First-principles data

Compound & System & Method & Remark & Shortest bond from adsorbate Se to surface Ru [Å] \\
\hline
H$_2$Se adsorption complex on clean Ru(0001) & intact molecule, surface coverage 0.99 nm^-2 & rev-vdW-DF2 & at best metastable, as a reacted form is lower in r2SCAN+rVV10 & 2.51 \\